Crystal  Space group  Method  Average Bader volume of C [Å^3]  Average Bader volume of H [Å^3]  Average Bader volume of O [Å^3]  Average Bader volume of N [Å^3]  Average Bader volume of F [Å^3]
C14H16F2N2O3  P-1  r²SCAN+rVV10  8.5  6.1  16.4  11.1  16.2